rev-vdW-DF2 gives HCHO adsorbed on Ru(0001) precovered with 1.3 dmbd per nm² (1.59 nm² cell, dmbd: 2,3-dimethylbutadiene) a smallest bond length between C of the adsorbate and Ru of the surface of 2.13 angstrom, a smallest bond length between O of the adsorbate and Ru of the surface of 2.15 angstrom, a length of the C–H bond in the adsorbed state of 1.10 angstrom and a length of the C–O bond in the adsorbed state of 1.42 angstrom.